Calculated properties

When CaMg14CoO16 in P4/mmm is calculated with r2SCAN+U, the pressure derivative of the band gap is -5.1 meV/GPa, the calculated derivative of the band gap with respect to ln V is 0.83 eV, the logarithmic derivative of the magnetic moment with respect to volume is 0.03 and the bulk modulus is 162 GPa.

We ran r2SCAN+rVV10 on P4S6 in P2_1/m and found that its m_h* along b is 1.2 m₀, its m* of holes at 6° from the normal to (001) is 1.4 m₀ and its m* of holes at 6° from the a-axis is 5.0 m₀.

We ran r2SCAN+rVV10 on La3P in Pnma and found that its electronic DOS at the Fermi energy is 0.78 per eV per atom.

When HgZn(SCN)4 in I-4 is calculated with DFT-r2SCAN, the n(N 2p) per atom summed over filled states is 3.8, the occupied N 2p band centre relative to the VBM is -3.72 eV, the n(S 3p) per atom summed over filled states is 4.3 and the occupied S 3p band centre relative to the VBM is -2.17 eV.